optB88-vdW gives ZrHf₂C₃(001) surface [Immm, orthorhombic] (slab thickness = 19.8 Å) an average DOS within approximately ±0.2 eV of the Fermi level of 0.275 states/eV per atom.
DFT-r2SCAN gives a sheet of NbWTe4 [Cm] (1 layer) an average DOS within approximately ±0.2 eV of the Fermi level of 0.586 states/eV per atom.
PBE+D3(BJ) predicts that a two-dimensional crystal of AlTi₅I₂ [I4/mmm, tetragonal] (layer count 2) has an average DOS within approximately ±0.2 eV of the Fermi level of 1.015 states/eV per atom.
DFT (LDA) gives HfSnSe4 [P2/m] an average DOS within approximately ±0.2 eV of the Fermi level of 0.244 states/eV per atom.